First-principles data

compound & space group & system & theory & result \\
\hline
Mg4SnSiO8 & P3m1 & - & GGA-PBEsol & hole effective mass mh* harmonically averaged over directions 3.341 m₀ \\
AlGa4InP6 & P3m1, #156 & - & GGA-PBEsol & hole effective mass mh* harmonically averaged over directions 0.321 m₀ \\
LiPSe2 & Cc, #9 & +2.4% biaxial strain in the (100) plane & GGA-PBE & hole effective mass mh* harmonically averaged over directions 0.708 m₀; energy difference ΔE with respect to the unstrained lattice 3.890 meV/atom; average in-plane normal stress (+ tensile, − compressive) 1.143 GPa \\
In4TeSe2S & - & 2D sheet & GLLB-SC & hole effective mass mh* harmonically averaged over directions 0.281 m₀ \\